Simulation summary

Crystal  Space group  Theory  Remark  Mean electron mass [m_e]
rhombohedral Al3Ga2PAs4  R3m, rhombohedral  DFT-PBEsol  doubtful  0.34